Computed values

Task: estimate the r2SCAN result for a Zn atom (bonded to 5 O; to 4 O without the defect; 3.74 Å from the defect) at an O vacancy (charge +2; the missing O was bonded to 3 In and 1 Zn; nearest metals In at 2.2 Å, In at 2.4 Å, Zn at 2.5 Å, In at 2.5 Å and Zn at 3.1 Å) in amorphous InGaZnO4 (remark: such values missed their lab check; a learned potential made the glass).
Answer: ⁶⁷Zn quadrupole coupling C_Q (eQV_zz/h) 14.8 MHz and EFG tensor asymmetry 0.89